Simulation summary

Compound	Space group	System	Functional	Remark	Result
Be2ZnCdSe4	Pc	-	DFT-r2SCAN	-	mean atomic volume 21.0 Å3/atom
monoclinic ScPO4 (scandium(III) phosphate)	P21/c, #14	in the unit cell of ScSbO4	DFT-HSE06	-	calculated min. direct gap 4.096 eV
CaYbCo4Ge4	Cmmm	-	DFT-r2SCAN	-	ρ_calc 7.824 g/cc; mean nearest-neighbor separation 2.462 Å; a 5.551 Å; lattice parameter b 10.19 Å; lattice parameter c 5.550 Å; mean separation ⟨d⟩ between ytterbium and its 16 closest neighbors 3.146 Å
Ta3NbW2Ru2	Pmm2	-	PET-OMat-S (machine-learned potential)	-	softest optical mode frequency at q = 0 (negative if unstable) 103.5 cm^-1
orthorhombic HfPbGe2O8	Cmm2, #35	-	DFT-PBEsol	-	polycrystalline transverse sound velocity 3.402 km s⁻¹; ΘD (elastic) 504.0 K
Na2SiSO6	R3	-	DFT-r2SCAN	-	heat of formation -1.84 eV/atom
monoclinic BaSrPtI	P21/m, #11	-	optB86b-vdW	doubtful: it includes the strain energy of another functional's geometry	heat of formation -1.29 eV/atom
tetragonal Li2CdI4	I-42m, #121	-	BEEF-vdW	-	calculated min. direct gap 2.931 eV
W2NiAl3	R-3m	-	r2SCAN+rVV10	-	heat of formation -0.28 eV/atom
rhombohedral RuAlCl6	R-3m, #166	uniaxial strain ε = -1% along [0001]	DFT-HSE06	not the ground state	calculated band gap 2.20 eV
tetragonal In4GaAs5	I-4, #82	-	DFT-PBEsol	-	mean atomic volume 27.0 Å3/atom
tetragonal In5P4Sb	I-4m2, #119	(001) plane strained biaxially by -1%	DFT-r2SCAN	without LO-TO splitting	highest optical phonon frequency at Γ 327 cm^-1
tetragonal AlLaRu2Ge2	P4mm, #99	-	DFT-HSE06	-	mean atomic volume 19.4 Å3/atom
hexagonal La3ZnAl3Si2	P-62m, #189	-	DFT-r2SCAN	-	mean atomic volume 22.5 Å3/atom
ZnHfPtPd	F-43m	on the lattice of MgHfPtPd	DFT (LDA)	-	electronic DOS in a window of about ±0.2 eV centered on the Fermi energy 0.530 states/eV per atom; average Fermi velocity 5.778 10⁵ m/s
MnNiPdSe6	P312	-	rVV10	not the ground state	mean atomic volume 20.4 Å3/atom